CuPt₆CaB₂ (P6/mmm, hexagonal) by DFT-r2SCAN -> V/N 14.6 Å3/atom
AlRbBr₄ (Pnma, orthorhombic) by r2SCAN+rVV10 -> V/N 34.7 Å3/atom
Y2RhSi (Amm2) by DFT-r2SCAN -> V/N 21.9 Å3/atom
ZnMnLa₂As₂O₂ (P4̄m2, tetragonal) by DFT-r2SCAN -> V/N 19.1 Å3/atom